Compound  Symmetry  System  Functional  Remark  Result
intermetallic Sc3Pd2Au  P4/mmm, #123  -  HSE03  -  bulk modulus B 115 GPa
AlPOTeSe2  P1, #1  -  DFT-PBEsol  -  bulk modulus B 22 GPa
SrPb4Se4S  Immm, #71  -  hybrid DFT (HSE06)  -  longitudinal sound velocity vl (polycrystalline) 3.502 km/s; polycrystalline transverse sound velocity 1.981 km/s; ΘD (elastic) 213.2 K
ordered Al0.25Ga0.75Se0.5S0.5  Pm, #6  -  HSE06+D3  -  computed band gap 2.26 eV
FeB  Cmcm  -  MACE-MPA-0 (machine-learned potential)  without LO-TO splitting  highest-frequency Γ mode without LO–TO splitting 717 1/cm
intermetallic Ti3Nb2Co  P4/mmm, #123  -  optB86b-vdW  -  near-Fermi-level density of states (DOS, window half-width ≈ 0.4 eV) 1.257 states/eV per atom
HfZr2Cu  P4/mmm  -  rMS-RPBEl  -  computed band gap 0.00 eV
omega-columbium  -  +1.5% [1-100] uniaxial strain  rMS-RPBEl  -  near-Fermi-level density of states (DOS, window half-width ≈ 0.2 eV) 0.968 states/eV per atom; ⟨vF⟩ 4.474 10⁵ m/s; energy relative to the unstrained structure 1.852 meV/atom; uniaxial normal stress (compression negative) 2.498 GPa
InGaV2O8  C2/m  -  HLE16  -  hole conductivity effective mass (directional harmonic mean) 2.452 m_e
niobium osmium antimonide (NbOsSb)  F-43m, #216  -  GAM  -  isotropic Poisson ratio (VRH) 0.307; longitudinal sound velocity vl (polycrystalline) 4.944 km/s; polycrystalline transverse sound velocity 2.607 km/s; ΘD (elastic) 321.1 K
lithium gallium diselenide (LiGaSe2)  P-4m2, #115  -  DFT (r2SCAN)  -  electron band mass 0.19 m_e
intermetallic HfCu2  P6/mmm, #191  -  DFT (LDA)  -  average volume per atom 13.9 Å3/atom
tin dibromide (SnBr2)  C2/m, #12  P = 8 GPa  rVV10  without LO-TO splitting  highest-frequency Γ mode without LO–TO splitting 177 1/cm
β-plumbic oxide  P42/mnm, #136  +0.75% [100] uniaxial strain  B3LYP  -  energy relative to the unstrained structure -0.203 meV/atom; uniaxial normal stress (compression negative) 0.169 GPa
ordered HfS0.5SeTe0.5  P3m1, #156  +0.75% [11-20] uniaxial strain  rVV10  without LO-TO splitting  highest-frequency Γ mode without LO–TO splitting 279 1/cm
intermetallic NiAg3  Pm-3m, #221  -  hybrid DFT (HSE06)  -  average volume per atom 15.8 Å3/atom